Computed values

r2SCAN run on Mg (space group I4/mmm) finished: interband imaginary permittivity ε″ at 0.5 eV = 23, interband imaginary permittivity ε″ at 0.75 eV = 102, interband imaginary permittivity ε″ at 1 eV = 89, interband imaginary permittivity ε″ at 1.25 eV = 29, interband imaginary permittivity ε″ at 1.5 eV = 14, interband imaginary permittivity ε″ at 2 eV = 6.3
r2SCAN+U run on Bi2CoPdO6 (space group P2_1/c) finished: average Bi Bader charge = 1.98 e, average Co Bader charge = 1.43 e, average Pd Bader charge = 1.42 e, average O Bader charge = -1.13 e